Calculated properties

## amorphous InGaZnO4 with a low mass density of 5.53 g cm⁻³, O atom (bonded to 1 In, 1 Ga and 2 Zn; 2.59 Å from the defect) at an O vacancy holding one H (charge -1; as H on metal; the missing O was bonded to 2 In, 1 Ga and 1 Zn; nearest metals Zn at 1.9 Å, Ga at 2.0 Å, In at 2.6 Å, In at 2.8 Å and Ga at 3.2 Å)
r²SCAN results
remark: not checked against measurements; a learned potential made the glass; metals trap two of the electrons, and in HSE06 such forms are almost never as stable as charge +1; without the cell's charged background, about 0.2 eV higher per unit of positive charge; with the core hole its sign may differ
initial-state O 1s core-level shift (CLS) from the mean O binding energy in the defect-free film: 0.30 eV
defect-induced initial-state shift in the O 1s binding energy of the same atom: 0.23 eV